{"formula": "Si2Cl6 adsorbed on bare monoclinic HfO2(001)", "case": "coverage 0.95 per nm², intact", "xc": "HSE06-D3//r2SCAN+rVV10", "remark": "not checked against measurements; the surface is metastable, as it has a lower form; at best metastable, as a reacted form is lower in r2SCAN+rVV10", "adsorbate binding energy Eb (more negative = stronger binding) [eV]": -3.40}
{"formula": "near-interface hydrogen interstitial in HfO2/SiO2/strained Si0.75Ge0.25(001) (lattice-matched in plane to Si)", "case": "0.6 Å into the Si0.75Ge0.25 from interface 1, the upper (001) face of Si0.75Ge0.25 against SiO2, bonded to 2 Si at charge +1, bonded to 1 Si at charge -1", "xc": "hybrid DFT (HSE06)", "remark": "one site in one model; its rebonding leaves an atom further out short of a bond; this method missed its lab check", "Fermi level position above the Si0.75Ge0.25 VBM where the stable charge state changes between +1 and -1 [eV]": 0.50, "E_CBM(Si0.75Ge0.25) − ε(+1/-1) [eV]": 0.42, "(+1/-1) charge transition level above the VBM of amorphous SiO2 [eV]": 4.71, "(+1/-1) charge transition level below the CBM of amorphous SiO2 [eV]": 2.76, "(+1/-1) charge transition level above the VBM of amorphous HfO2 [eV]": 3.95, "(+1/-1) charge transition level below the CBM of amorphous HfO2 [eV]": 1.60}
{"formula": "α-quartz SiO2", "sg": "P3221", "case": "Ga on Si's site next to Ge on Si's site, charge +1, spin 1, about C1 symmetry, nucleus: O with 1 Si at 1.70 Å and 1 Ga at 1.90 Å, 2.84 Å from the atom with the most spin", "xc": "DD-PBE0 on HSE06 geometries", "¹⁷O Fermi contact term [MHz]": -33.1, "A_dip(¹⁷O) (A∥ = A_iso + 2A_dip) [MHz]": -67.0, "¹⁷O nuclear quadrupole coupling e²Qq/h [MHz]": -14.4, "∫(ρ↑ − ρ↓) dV over the atom's Voronoi cell [electrons]": 0.897}
{"formula": "Ru(C6H6)(tmm) adsorbed on Ru(0001) precovered with 7.5 CO per nm²", "case": "1.59 nm² cell, tmm: trimethylenemethane", "xc": "rev-vdW-DF2", "remark": "this method missed its lab check on clean surfaces", "adsorption energy ΔE_ads (exothermic negative) [eV]": -1.92, "adsorption energy penalty vs. the clean surface (positive = weaker binding) [eV]": -0.18}
{"formula": "HfO2-covered Si(001)", "case": "Si vacancy (charge -1; spin moment 1 μB; 4.6 Å into the Si from the interface; nearest its centre are Si at 0.8 Å, Si at 2.1 Å and Si at 2.2 Å) in a stack", "xc": "PBEsol on HSE06 geometries", "remark": "atoms' shifts narrowly missed their lab check; one small model of the interface; atoms move off their sites", "initial-state contribution to the defect-induced Si 2p binding-energy shift of an atom 0.8 Å from the defect's center [eV]": 0.61, "initial-state contribution to the defect-induced Si 2p binding-energy shift of an atom 2.1 Å from the defect's center [eV]": -0.15, "initial-state contribution to the defect-induced Si 2p binding-energy shift of an atom 2.2 Å from the defect's center [eV]": -0.35, "initial-state contribution to the defect-induced Si 2p binding-energy shift of an atom 2.3 Å from the defect's center [eV]": -0.29, "initial-state contribution to the defect-induced Si 2p binding-energy shift of an atom 3.3 Å from the defect's center [eV]": 0.10, "initial-state contribution to the defect-induced Si 2p binding-energy shift of an atom 3.4 Å from the defect's center [eV]": -0.39}
{"formula": "amorphous Ga-Zn oxide (Ga:Zn = 1:2)", "case": "Ga atom (bonded to 4 O; 3.32 Å from the defect) at an O vacancy holding one H (charge +1; as H on metal; the missing O was bonded to 1 Ga and 2 Zn; nearest metals Ga at 1.7 Å, Zn at 1.9 Å, Zn at 3.3 Å, Zn at 3.3 Å and Ga at 3.3 Å)", "xc": "DFT (r2SCAN)", "remark": "not checked against measurements; a learned potential made the glass; without the cell's charged background, about 0.2 eV higher per unit of positive charge; with the core hole its sign may differ", "Ga 1s binding energy shift without final-state effects, relative to the Ga average in the defect-free film [eV]": 0.44, "Ga 1s BE shift (initial state only, same atom, defective minus pristine) [eV]": -0.03}
{"formula": "the reaction HMe-amd* → Me-amd* + H* on Al/Ru-terminated RuAl(110)", "case": "HMe-amd: N,N'-dimethylacetamidine, Me-amd: N,N'-dimethylacetamidinate", "xc": "harmonic transition-state theory on optB88-vdW//rev-vdW-DF2", "remark": "the same calculation in rev-vdW-DF2 missed its lab check on barriers", "log10 of the rate constant of the forward reaction in s⁻¹ at 200 °C": 6.5, "log10 of the rate constant of the forward reaction in s⁻¹ at 300 °C": 7.9, "log10 of the rate constant of the forward reaction in s⁻¹ at 400 °C": 8.9, "log10 of the reverse rate constant in s⁻¹ at 300 °C, per site at unit coverages": 2.3, "log10 of the reactive sticking probability at 300 °C": 0.0}
{"formula": "amorphous indium gallium zinc oxide with an atomic ratio of In:Ga:Zn = 4:1:1", "case": "O atom (bonded to 2 In and 1 Ga; 2.73 Å from the defect) at an O vacancy holding one H (charge -1; as H on metal; the missing O was bonded to 3 In and 1 Zn; nearest metals In at 1.9 Å, Zn at 2.2 Å, In at 2.3 Å, In at 2.5 Å and Ga at 3.2 Å)", "xc": "DFT (r2SCAN)", "remark": "such values missed their lab check; a learned potential made the glass; it may ionize in a larger cell; metals trap two of the electrons, and in HSE06 such forms are almost never as stable as charge +1", "C_Q (e²qQ/h) of ¹⁷O [MHz]": 4.00, "asymmetry parameter η of the electric field gradient tensor": 0.35}
{"formula": "gaseous C6H5F", "case": "name: fluorobenzene", "xc": "binary-encounter-Bethe (BEB) theory on G0W0 levels//ωB97X-D3(BJ)", "remark": "not checked against measurements", "position of the maximum in the electron ionisation cross-section [eV]": 80}
{"formula": "reaction Ni(iPr-dad)2* → Ni(CH3CH(CH3)NCHCHNC(CH3)CH3)(iPr-dad)* + H* on Al/Ni-terminated NiAl(110) precovered with 1.8 CH3CH(CH2)CH3 per nm²", "case": "1.64 nm² cell, iPr-dad: 1,4-diisopropyl-1,4-diazabutadiene", "xc": "harmonic transition-state theory on RPBE//rev-vdW-DF2", "remark": "may be too fast, as any rise to the separated fragments isn't counted; the reactant is unbound in this method, so this means little", "log10 of the rate constant of the forward reaction in s⁻¹ at 200 °C": 3.0, "log10 of the rate constant of the forward reaction in s⁻¹ at 300 °C": 4.7, "log10 of the rate constant of the forward reaction in s⁻¹ at 400 °C": 5.9}
{"formula": "alpha-Al2O3", "sg": "R-3c, #167", "case": "Ga_{Al}–C_{Al} center, charge +3, spin 1, about C1 symmetry, nucleus: C with 3 O at 1.29 to 1.30 Å, part of the defect, 2.85 Å from the atom with the most spin", "xc": "hybrid DFT (HSE06)", "isotropic ¹³C hyperfine coupling constant [MHz]": -0.07, "anisotropic ¹³C HFC A_aniso (A∥ = A_iso + 2A_aniso) [MHz]": 0.54, "∫(ρ↑ − ρ↓) dV over the atom's Voronoi cell [electrons]": 0.001, "atomic p spin population ρp (PAW sphere) [electrons]": 0.001}
{"formula": "reaction Zr(CH3)2(Cp)* → Zr(CH3)2* + (Cp)* on Si-terminated ZrSi2(021) (axes c < a < b)", "xc": "harmonic transition-state theory on optB88-vdW//rev-vdW-DF2", "remark": "the same calculation in rev-vdW-DF2 missed its lab check on barriers; only an estimate, as no saddle converged", "log10 of the rate constant of the forward reaction in s⁻¹ at 200 °C": -7.4, "log10 of the rate constant of the forward reaction in s⁻¹ at 300 °C": -3.8, "log10 of the rate constant of the forward reaction in s⁻¹ at 400 °C": -1.3, "log10 of the reverse rate constant in s⁻¹ at 300 °C, per site at unit coverages": 2.1}
{"formula": "ZnTe", "sg": "F-43m, #216", "case": "under (111)[1-10] shear, all other stress components relaxed", "xc": "DFT-PBEsol", "remark": "the same calculation in r2SCAN missed its lab check; another distortion may set in much earlier", "theoretical strength in shear τth (first local maximum of the Cauchy stress) [GPa]": 3.72}
{"formula": "Sb_3/O-TiN(111) (full O layer on the next N sites)", "case": "unreacted adsorbed state", "xc": "DFT-PBEsol", "remark": "the same calculation in r2SCAN+rVV10 missed its lab check; an idealized termination", "energy of the heaped or upright form relative to the flat-lying form [eV]": 1.20}
{"formula": "amorphous indium gallium zinc oxide with an atomic ratio of In:Ga:Zn = 5:1:6", "case": "O atom (neighbours Zn at 1.91 Å (which has 5 O), Zn at 1.93 Å (5 O), Zn at 1.95 Å (5 O), Ga at 2.08 Å (5 O); 3.65 Å from the defect) at an O vacancy holding one H (charge +1; as H on metal; the missing O was bonded to 2 In and 2 Zn; nearest metals Zn at 2.0 Å, In at 2.1 Å, In at 2.1 Å, Ga at 3.7 Å and Ga at 3.7 Å)", "xc": "HSE06 on r2SCAN geometries", "remark": "such values missed their lab check; a learned potential made the glass; includes a lasting rearrangement of the glass", "C_Q (e²qQ/h) of ¹⁷O [MHz]": -2.57, "asymmetry parameter η of the electric field gradient tensor": 0.47}
{"formula": "stepped Si(001)-(2×1) (rebonded SB steps, otherwise clean)", "case": "reaction Cl* + H* → HCl(g) (recombinative desorption) at the two atoms of the upper terrace's last dimer (Ge-Cl and Ge-H), surface cell area 4.73 nm²", "xc": "RPBE//r2SCAN+rVV10", "remark": "not checked against measurements; a structure isn't fully relaxed; the steps were kept buckled, though a level form with spins is lower in some methods", "E_rxn to fully separated products [eV]": 1.32, "E_rxn, adsorbed final state, no desorption [eV]": 1.42, "product desorption energy [eV]": -0.10}